Calculations on HfTiGe2Si2 (C2, no. 5) with DFT-PBE yield a formation energy per atom of -0.44 eV/atom.
Calculations on NbMnCoAl (F-43m) with DFT (r2SCAN) yield a formation energy per atom of -0.27 eV/atom.
With DFT-PBE, we obtain for NiRu (P4/mmm) a formation energy per atom of 0.16 eV/atom.
With DFT (r2SCAN), we obtain for SnSi7 (P-43m, no. 215) (remark: doubtful: it includes the strain energy of another functional's geometry) a formation energy per atom of 0.09 eV/atom.
Calculations on Ni2KPBr (I4mm, no. 107) with DFT-PBE yield a formation energy per atom of -0.48 eV/atom.
With DFT (r2SCAN), we obtain for W2Nb2STe7 (Cm) (remark: doubtful: it includes the strain energy of another functional's geometry) a formation energy per atom of -0.37 eV/atom.
Calculations on Ti2WHfO8 (P-4m2, no. 115) with DFT-PBE yield a formation energy per atom of -2.82 eV/atom.
With WC, we obtain for B3NP2 (P3m1, no. 156) (remark: doubtful: it includes the strain energy of another functional's geometry) a formation energy per atom of -0.30 eV/atom.